PBEsol run on La2CoRh2Ni (space group C2/m, monoclinic) finished: mean distance from Rh to its 12 nearest neighbours = 2.839 Å, mean distance from Co to its 12 nearest neighbours = 2.838 Å